DFT results

When triclinic Ta₂NbRu₃Ni₃Cu₃ (space group P1̄) is calculated with hybrid DFT (HSE06), the theoretical E_gap is 0.00 eV.
We ran M06-HF on tetragonal ordered Cd₀.₅Hg₀.₅S (space group P4̄m2) (4 GPa) and found that its theoretical E_gap is 5.90 eV.
We ran QSGW on rhombohedral AuBiS₂ (space group R3̄m) and found that its theoretical E_gap is 1.62 eV.
We ran GW (G0W0@r2SCAN) on monoclinic Sr₂Ca₄TeSe₅ (space group C2) (+3.38% [100]/[010] shear strain) and found that its theoretical E_gap is 3.59 eV.
We ran hybrid DFT (HSE06) on orthorhombic V₃CN₂ (space group Amm2) (using the Ta₃CN₂ cell parameters) and found that its theoretical E_gap is 0.00 eV.
We ran HISS on tetragonal TaNbRh₄Al₆ (space group I4/mmm) and found that its theoretical E_gap is 0.00 eV.
When half-Heusler TiIrAs (space group F-43m) is calculated with DFT (r2SCAN), the theoretical E_gap is 1.12 eV.
When tetragonal Ti₄Mo (space group I4/m) is calculated with vdW-DF-C09, the theoretical E_gap is 0.00 eV.